Sr2IrO4 (I4/mmm): calculated and measured properties

Lattice constant a. Calculations give 3.955 Å with GGA-PBE, 3.913 Å with r2SCAN meta-GGA and 3.907 Å with GGA-PBEsol. In the lab it is 3.89 Å (K2MgF4 type).

Lattice constant c. Calculations give 12.66 Å with r2SCAN meta-GGA, 12.57 Å with GGA-PBEsol and 12.76 Å with GGA-PBE. In the lab it is 12.92 Å (K2MgF4 type).